Calculated properties

crystal & space group & method & remark & result \\
\hline
AgCu2Sn & Ama2 & DFT-r2SCAN & - & average DOS within approximately ±0.2 eV of the Fermi level 0.254 states/eV per atom \\
AgPtNiZn & I-4m2, tetragonal & LDA (VWN) & - & average DOS within approximately ±0.2 eV of the Fermi level 0.608 states/eV per atom; Fermi velocity averaged over the Fermi surface 4.939 10⁵ m/s \\
AuZn & P2$_1$3, cubic & SG4 & doubtful: the k-mesh, or the interpolation on it, may be too coarse & average DOS within approximately ±0.2 eV of the Fermi level 0.235 states/eV per atom \\
Pt2B & Pnnm & optB88-vdW & - & average DOS within approximately ±0.2 eV of the Fermi level 0.232 states/eV per atom \\
L12 ScRh$_3$ & - & DFT-PBEsol & - & average DOS within approximately ±0.2 eV of the Fermi level 0.925 states/eV per atom; Fermi velocity averaged over the Fermi surface 3.970 10⁵ m/s \\
V$_2$S & P4/nmm, tetragonal & vdW-DF3-opt1 & - & average DOS within approximately ±0.2 eV of the Fermi level 0.739 states/eV per atom \\
Ag$_4$Al & C2/m, monoclinic & DFT-HSE06 & - & average DOS within approximately ±0.2 eV of the Fermi level 0.249 states/eV per atom \\
MgLi$_2$SbS$_4$ & I-42m, tetragonal & vdW-DF3-opt1 & - & average DOS within approximately ±0.2 eV of the Fermi level 0.418 states/eV per atom \\